Simulation summary

Formula & Space group & Theory & Result \\
\hline
delafossite AgInO2 & R-3m & r2SCAN meta-GGA & mean electron mass 0.33 electron masses \\
Ti-Pt-Au compound TiPt$_{2}$Au & Pmmn & r2SCAN meta-GGA & resistivity times mean free path along worst axis 29.0 ×10⁻¹⁶ Ω m² \\